First-principles data

Calculations on the (11-20) surface of CsPbTlCl6 (space group P312) (film 10.8 angstroms in thickness) with r2SCAN meta-GGA yield an electron affinity (EA) of 4.81 eV.
Calculations on the (100) surface of bismuth triselenide (Bi2Se3) (space group P21/m) (film 14.4 angstroms in thickness) with HSE06 hybrid DFT yield an electron affinity (EA) of 4.40 eV.
With r2SCAN+rVV10, we obtain for a sheet of V2CdCl6 (space group C2/m) (1 layer) (remark: not the ground state) an electron affinity (EA) of 3.10 eV.
With DFT (PBEsol), we obtain for the (010) surface of MgBe2S3 (space group Cc) (film 10.9 angstroms in thickness) an electron affinity (EA) of 2.93 eV.